{"compound": "GaN", "system": "zinc incorporated on the gallium sublattice neighboring manganese incorporated on the gallium sublattice (Zn_Ga–Mn_Ga)", "method": "HSE06", "ε(+/0) − E_v [eV]": 0.87, "donor ionization energy (+/0) [eV]": 2.33, "acceptor ionization energy (0/−) [eV]": 1.32, "E_c − ε(0/−) [eV]": 1.88, "ε(−/2−) − E_v [eV]": 2.29, "E_c − ε(−/2−) [eV]": 0.91}
{"compound": "orthorhombic BiSbSe3", "space_group": "Pnma", "system": "Tb on Bi's site", "method": "HSE06", "remark": "4f levels left out", "ε(2+/0) − E_v [eV]": 0.53, "E_c − ε(2+/0) [eV]": 0.81}
{"compound": "Na2Li(NH2)3", "space_group": "P42/m", "system": "vacancy on the hydrogen sublattice (V_H), 8k position, fractional coordinates 0.24, 0.31, 0.43", "method": "HSE06", "acceptor ionization energy (0/−) [eV]": 2.23, "E_c − ε(0/−) [eV]": 1.76}
{"compound": "La3SbO3", "space_group": "C2/m", "system": "nitrogen incorporated on the oxygen sublattice (N_O), Wyckoff position 4i (0.34, 0, 0.99)", "method": "HSE06", "acceptor ionization energy (0/−) [eV]": 0.00, "E_c − ε(0/−) [eV]": 1.30}